Computed values

HSE06 run on Cu2Ge3O8 (C2/m), (100) surface, 9.6 Å film (remark: not the ground state) finished: largest spin moment on one atom = 0.782 μB
LDA+U run on VOF2 (Imm2, #44) finished: largest spin moment on one atom = 1.063 μB
r2SCAN+rVV10 run on MnBiNbO5 (P1, #1) finished: largest spin moment on one atom = 4.291 μB
r²SCAN run on (010) MnTiVS4 surface (Cm, #8), 8.1 Å film finished: largest spin moment on one atom = 4.392 μB
HISS run on GdV4Mn3O12 (Im-3, #204) finished: largest spin moment on one atom = 7.011 μB
LDA run on KH4MnO2Cl3 (P-1, #2) finished: largest spin moment on one atom = 4.789 μB
r²SCAN run on (110) Cs2TlRuF6 surface (Fm-3m, #225), 9.8 Å film finished: largest spin moment on one atom = 0.714 μB
HSE06 run on Fe2Pt3Ni3 (F222, #22), neutral Ni-on-Pt antisite defect (next to 4 Fe, 4 Ni and 4 Pt), 32-atom cell finished: largest spin moment on one atom = 3.657 μB
HSE06 run on Ca2CrNbO6 (P21/c, #14) (remark: not the ground state) finished: largest spin moment on one atom = 2.571 μB
N12-SX run on ilmenite NiTiO3 finished: largest spin moment on one atom = 1.691 μB, median energy of the optical transitions = 7.817 eV; vs lab value: ordered moment 2.2 μB (trigonal, for Ni, 4.2 K)
GGA-PBEsol run on (001) PaCl4 surface (I41/amd, #141), 9.4 Å film finished: largest spin moment on one atom = 0.973 μB
HISS run on (010) Ga2V2O7 surface (C2/m, #12), 4.3 Å film finished: largest spin moment on one atom = 0.820 μB